Calculated properties

Hf3ZrO8 (space group P1); HSE06 (remark: doubtful: it includes the strain energy of another functional's geometry); HfO2–ZrO2 mixing energy (P21/c endmembers as reference): 0.648 meV/atom